{"formula": "Hf3Nb4Pt intermetallic", "sg": "P4mm", "xc": "r2SCAN", "formation energy per atom [eV per atom]": -0.27}
{"formula": "Th2FeSi3 (thorium iron silicide)", "sg": "P6/mmm", "xc": "r²SCAN+rVV10", "formation energy per atom [eV per atom]": -0.69}